DFT results

GGA-PBEsol run on cubic TiFeCoGa (F-43m, #216), neutral vacancy on the Co sublattice (VCo), 32-atom cell, chemical potentials of the pure elements finished: defect formation energy = 2.0 eV
r²SCAN run on monoclinic InB₅P₃As₃ (Cm, #8), neutral vacancy on the As sublattice (VAs) (next to 4 B), 36-atom cell, chemical potentials of the pure elements finished: defect formation energy = 4.1 eV